Calculated properties

r²SCAN run on ZnAg₂La₆ [#164] finished: imaginary part of the interband dielectric function at 0.5 eV = 94, imaginary part of the interband dielectric function at 0.75 eV = 49, imaginary part of the interband dielectric function at 1 eV = 34, imaginary part of the interband dielectric function at 1.25 eV = 32, imaginary part of the interband dielectric function at 1.5 eV = 28, imaginary part of the interband dielectric function at 2 eV = 20
r²SCAN run on Hf [#63] finished: imaginary part of the interband dielectric function at 0.5 eV = 55, imaginary part of the interband dielectric function at 0.75 eV = 37, imaginary part of the interband dielectric function at 1 eV = 31, imaginary part of the interband dielectric function at 1.25 eV = 29, imaginary part of the interband dielectric function at 1.5 eV = 26, imaginary part of the interband dielectric function at 2 eV = 25
r²SCAN run on Hg₃La [#194] finished: imaginary part of the interband dielectric function at 3 eV = 13, imaginary part of the interband dielectric function at 5 eV = 4.9
r²SCAN run on GaY₃ [#71] finished: imaginary part of the interband dielectric function at 3 eV = 13, imaginary part of the interband dielectric function at 5 eV = 6.6